## Cu1 Ge1 Zr1 in P4/nmm
BLYP results
ΔH_f: -0.5 eV atom⁻¹

## stibnite antimony trisulfide
HSE06+D3 results
maximum first-shell bond length around antimony: 2.821 Å